{"compound": "Ga₂Ca₂Sr", "space_group": "I4/mmm", "method": "SCAN+rVV10", "density of states within about 0.2 eV of the Fermi energy [states/eV per atom]": 0.793}
{"compound": "Mo₃TiSi₂C₆", "space_group": "P3m1", "system": "point defect Nb(Ti), 1 in 4", "method": "DFT (PBEsol)", "substitution energy E_sub [eV]": 0.8}
{"compound": "Ni₄Mg₁₀SrBa", "space_group": "C2/m", "method": "PET-OMat-S (machine-learned potential)", "mean atomic volume [Å³/atom]": 22}
{"compound": "CoZrGe", "space_group": "P4/nmm", "system": "(001) face, 12.8 Å film", "method": "DFT (PBEsol)", "mean nearest-neighbour distance [Å]": 2.508, "height difference between the highest and lowest nuclei in the film [Å]": 10.14, "minimum atomic pair distance r_min [Å]": 2.408}
{"compound": "Ta4Nb2VC7", "space_group": "R3m", "system": "Sn substituting for Ta (site 3 of 4), 25% Sn", "method": "r2SCAN meta-GGA", "cell length a [Å]": 3.152, "unit-cell edge length c [Å]": 54.55, "average distance from the impurity site to the 6 nearest atoms [Å]": 2.335, "lattice volume change on a per-atom basis [%]": 2.913}
{"compound": "Sn₂Mn₃Se₂", "space_group": "R3̄m", "method": "AM05", "density of states within about 0.4 eV of the Fermi energy [states/eV per atom]": 0.568, "spin polarization near the Fermi level [%]": -17.96, "max. atomic spin moment ms [Bohr magnetons]": 1.815}
{"compound": "MoWTi₂C₄", "space_group": "R3m", "system": "(112̄0) face, 6.1 Å film", "method": "r2SCAN+rVV10+SOC", "density of states within about 0.2 eV of the Fermi energy [states/eV per atom]": 0.382}
{"compound": "Cu₄Pt", "space_group": "I4/m", "system": "(001) face, 5.5 Å film", "method": "MEAM (force field)", "surface energy σ [J/m^2]": 1.6}
{"compound": "Nb₂TiGe₂", "space_group": "P4/mbm", "method": "rVV10", "remark": "doubtful: it includes the strain energy of another functional's geometry", "enthalpy of formation [eV per atom]": -0.5}
{"compound": "Zn₃Pd₂Sr₂", "space_group": "C2/m", "system": "(110) face, 11.4 Å film", "method": "HSE06 hybrid DFT", "remark": "doubtful: it includes the strain energy of another functional's geometry", "surface energy σ [J/m^2]": 0.9}
{"compound": "RbLiBr2", "space_group": "Immm", "system": "(001) surface, 7.7 Å film", "method": "MACE-MPA-0+D3(BJ) (machine-learned potential)", "surface energy σ [J/m^2]": 0.4}
{"compound": "Ga₄Ti₂Ca", "space_group": "I4/mmm", "method": "SCAN+rVV10", "mean atomic volume [Å³/atom]": 18}